orthorhombic Ge1 Li2 Pd2 (space group Immm, no. 71) (non-spin-polarized) was studied in r2SCAN meta-GGA, where its density equals 6.30 g/cm³, its cohesive energy equals 3.46 eV/atom and its states at Fermi level equals 0.364 per eV per atom.
Within r2SCAN+rVV10, tetragonal Li2 Nb3 O10 Sr2 (space group I4/mmm, no. 139) is found to have a density of 5.09 g/cm³, an energy above competing phases of 9 meV/atom, a cohesive energy of 6.32 eV/atom and a states at Fermi level of 0.19 per eV per atom.
In experiments on Cu5V2O10 (stoiberite, P21/c), the density is 5 g/cm³ (synthetic, specific gravity). Cu5V2O10 (space group P-1) was studied in r2SCAN+U, where its density equals 4.69 g/cm³ and its energy above competing phases equals 23 meV/atom.
Within r2SCAN+rVV10, rhombohedral Na4 P2 Zn1 (space group R-3m, no. 166) is found to have a density of 2.12 g/cm³, an energy above competing phases of 19 meV/atom and a cohesive energy of 2.39 eV/atom.
In the lab, SrCeO3 (Pnma) shows a density of 5.81 g/cm³ (orthorhombic perovskite, 298 K, theoretical density from lattice parameters, X-ray diffraction). SrCeO3 (space group Pnma) was studied in r2SCAN meta-GGA, where its density equals 5.74 g/cm³, its energy above competing phases equals 21 meV/atom and its cohesive energy equals 6.29 eV/atom.
orthorhombic K2 S2 Te1 (space group Cmc2<sub>1</sub>, no. 36) was studied in r2SCAN+rVV10, where its density equals 3.13 g/cm³, its energy above competing phases equals -27 meV/atom and its cohesive energy equals 3.08 eV/atom.
Li2AgPS4 (space group Pmn21) was studied in r2SCAN meta-GGA, where its density equals 2.90 g/cm³, its energy above competing phases equals -5 meV/atom and its cohesive energy equals 3.47 eV/atom.
monoclinic C4 Hf6 Pt1 (space group C2/m, no. 12) was studied in r2SCAN+rVV10, where its density equals 13.26 g/cm³, its energy above competing phases equals 324 meV/atom, its cohesive energy equals 7.77 eV/atom and its states at Fermi level equals 0.35 per eV per atom.
When Al2CO (wurtzite type, P63mc) is measured, the density is 3.09 g/cm³ (X-ray density, x-ray diffraction). orthorhombic aluminum monoxycarbide (space group Pna2<sub>1</sub>, no. 33) was studied in r2SCAN+rVV10, where its density equals 3.07 g/cm³, its energy above competing phases equals 88 meV/atom and its cohesive energy equals 5.96 eV/atom.
Within r2SCAN meta-GGA, monoclinic Mo2 Sc5 (space group C2/m, no. 12) is found to have a density of 4.62 g/cm³, an energy above competing phases of 210 meV/atom, a cohesive energy of 4.27 eV/atom and a states at Fermi level of 1.16 per eV per atom.
orthorhombic N2 Pb3 Sr7 (space group Pmna, no. 53) was studied in r2SCAN meta-GGA, where its density equals 5.88 g/cm³, its energy above competing phases equals -33 meV/atom, its cohesive energy equals 3.34 eV/atom and its states at Fermi level equals 0.39 per eV per atom.
Ac3InS6 (space group Cmc21) was studied in r2SCAN+rVV10, where its density equals 5.63 g/cm³, its energy above competing phases equals 17 meV/atom and its cohesive energy equals 5.38 eV/atom.
trigonal I3 Ir2 La4 (space group P-3m1, no. 164) was studied in vdW-DF3-opt2, where its density equals 7.44 g/cm³, its energy above competing phases equals 27 meV/atom and its states at Fermi level equals 0.61 per eV per atom.
monoclinic O6 Sn2 Th1 (space group C2/m, no. 12) was studied in r2SCAN meta-GGA, where its density equals 7.21 g/cm³, its energy above competing phases equals 80 meV/atom and its cohesive energy equals 5.84 eV/atom.
When AgCN (R3m) is measured, the density is 3950 kg/m³ (298 K). AgCN (space group R3m) was studied in r2SCAN+rVV10, where its density equals 4.43 g/cm³, its energy above competing phases equals 507 meV/atom and its cohesive energy equals 4.73 eV/atom.
trigonal Hg1 O6 Sn1 Te1 (space group P-31c, no. 163) was studied in r2SCAN meta-GGA, where its density equals 7.53 g/cm³, its energy above competing phases equals 9 meV/atom and its cohesive energy equals 3.71 eV/atom.